crystal & space group & system & theory & remark & result \\
\hline
selenium–gallium complex in a silicon layer of thickness 8 µm and dopant density 2×10¹⁴ cm⁻³ & - & - & drift-diffusion with capture rates from HSE06-corrected PBE levels and PBE couplings & - & base-10 logarithm of the dark current density -19.4 A/cm² \\
SmCdSn & P63/mmc & - & DFT-r2SCAN & 4f moments left out & magnetic moment 0.00 μB per atom \\
LiSrPtSb & F-43m & (311) surface & DFT-r2SCAN & perhaps lowered by a distortion & surface energy 0.18 J/m2 \\
orthorhombic Fe$_2$ZrCP & Cmcm, no. 63 & - & DFT-r2SCAN & - & volume per atom 12.1 A^3/atom \\
orthorhombic Ir$_3$Th$_2$Ba & Cmcm, no. 63 & - & DFT-PBE & - & density 12.82 g cm⁻³; energy above the convex hull of competing phases 53 meV atom⁻¹; atomization energy per atom 6.76 eV per atom; D(E$_F$) 0.49 per eV per atom \\
hexagonal Rh$_5$Nb & P-62m, no. 189 & - & DFT-PBE & - & formation enthalpy -0.32 eV per atom \\
Cd-doped GaSe (10^16.6 cm⁻³) grown at 700 °C with an anion share of 0.9 & - & - & r²SCAN & - & log10 of the hole concentration in cm⁻³ 16.44; log10 of the compensating charge density in e/cm³ 12.49; log10 of the solid solubility limit in atoms/cm³ 17.44; dopant supersaturation -0.258 eV \\
Si: the Si(001) surface with 2 N and 2 H added, structure 0f4954 & - & - & PBEsol & - & energy relative to the initial configuration -0.90 eV \\
tetragonal ordered LaCoGe$_{0.5}$Si$_{0.5}$ & P4/nmm, no. 129 & no spin & DFT-r2SCAN & - & calculated E$_{gap}$ 0.00 eV \\
MgAl2Ge2Se6 & I-42m & - & r²SCAN+rVV10 & - & calculated E$_{gap}$ 2.22 eV \\
Ca2(PF6)2ClF & P-1 & - & DFT-r2SCAN & - & volume per atom 13.2 A^3/atom \\
Ru: the Ru(0001) surface with 1 Cl, 1 O and 2 H added, structure 45da2a & - & - & PBEsol & - & energy relative to the initial configuration -0.19 eV \\